When Li2CdSi (space group P2/m) is calculated with DFT (r2SCAN), the calculated density is 3.90 g/cm³, the E_coh per atom is 2.41 eV per atom and the density of states at the Fermi level is 0.11 per eV per atom.

We ran optB86b-vdW on GeAs4Te7 (space group C2/m) and found that its calculated density is 5.99 g/cm³ and its energy relative to the most stable decomposition products is 56 meV atom⁻¹.

We ran r2SCAN+rVV10 on YHBr2 (space group P63/mmc) and found that its calculated density is 4.70 g/cm³, its energy relative to the most stable decomposition products is -60 meV atom⁻¹ and its E_coh per atom is 4.17 eV per atom.

We ran DFT (r2SCAN) on BaMg2O3 (space group Immm) and found that its calculated density is 4.90 g/cm³, its energy relative to the most stable decomposition products is 46 meV atom⁻¹ and its E_coh per atom is 5.19 eV per atom.

We ran DFT (r2SCAN) on W3CP (space group Cmcm) and found that its calculated density is 15.41 g/cm³, its energy relative to the most stable decomposition products is 271 meV atom⁻¹, its E_coh per atom is 6.95 eV per atom and its density of states at the Fermi level is 0.53 per eV per atom.

Measurements on KPF6 (α, cubic, Pa-3) find a density of 2.591 g/cm³. We ran r2SCAN+rVV10 on KPF6 (space group R-3) and found that its calculated density is 3.09 g/cm³, its energy relative to the most stable decomposition products is -204 meV atom⁻¹ and its E_coh per atom is 4.29 eV per atom.

When Na2PdS6 (space group I4/m) is calculated with r2SCAN+rVV10, the calculated density is 2.90 g/cm³, the energy relative to the most stable decomposition products is 5 meV atom⁻¹ and the E_coh per atom is 3.38 eV per atom.

We ran DFT (r2SCAN) on Ni3Sb2S2 (space group I213) and found that its calculated density is 6.69 g/cm³, its energy relative to the most stable decomposition products is 35 meV atom⁻¹, its E_coh per atom is 3.89 eV per atom and its density of states at the Fermi level is 0.27 per eV per atom.

We ran r2SCAN+rVV10 on Cs3AuO2 (space group P42/mnm) and found that its calculated density is 6.19 g/cm³, its energy relative to the most stable decomposition products is 13 meV atom⁻¹ and its E_coh per atom is 3.14 eV per atom.

When La3LuS6 (space group P21/c) (nonmagnetic calculation) is calculated with DFT (r2SCAN), the calculated density is 4.96 g/cm³ and the E_coh per atom is 5.81 eV per atom.

When cubic BaVO3 is calculated with DFT (PBE), the calculated density is 6.37 g/cm³, the energy relative to the most stable decomposition products is 111 meV atom⁻¹, the E_coh per atom is 5.99 eV per atom and the density of states at the Fermi level is 0.36 per eV per atom.

We ran DFT (r2SCAN) on TlAg3O4 (space group Fm-3m) and found that its calculated density is 7.86 g/cm³, its energy relative to the most stable decomposition products is 112 meV atom⁻¹, its E_coh per atom is 3.00 eV per atom and its density of states at the Fermi level is 0.33 per eV per atom.

Measurements on LiGaO2 (orthorhombic, point group mm2, Pna21) find a density of 4.187 g/cm³ (single crystal). When lithium gallate (LiGaO2) (space group Fd-3m) is calculated with DFT (r2SCAN), the calculated density is 5.16 g/cm³, the energy relative to the most stable decomposition products is 40 meV atom⁻¹ and the E_coh per atom is 4.70 eV per atom.

We ran r2SCAN+rVV10 on IOF (space group P212121) and found that its calculated density is 5.00 g/cm³, its energy relative to the most stable decomposition products is 100 meV atom⁻¹ and its E_coh per atom is 2.47 eV per atom.

When Mn2NiZnSb (space group P-6m2) is calculated with DFT (r2SCAN), the calculated density is 7.29 g/cm³, the energy relative to the most stable decomposition products is 45 meV atom⁻¹, the E_coh per atom is 3.25 eV per atom and the density of states at the Fermi level is 0.36 per eV per atom.

We ran DFT (r2SCAN) on Mn2O(SO4) (space group I41/amd) and found that its calculated density is 3.78 g/cm³, its energy relative to the most stable decomposition products is 90 meV atom⁻¹ and its E_coh per atom is 4.68 eV per atom.